DFT results

α-quartz SiO$_{2}$, complex of a N atom occupying an O lattice site and a S atom occupying an O lattice site, charge 0, spin 1/2, about C1 symmetry, nucleus: S with 2 Si at 2.09 Å, part of the defect, 2.78 Å from the atom with the most spin by DD-PBE0 on HSE06 geometries -> quadrupole coupling eQVzz/h of ³³S -17.8 MHz, net spin on the atom (in its Voronoi cell) 0.116 electrons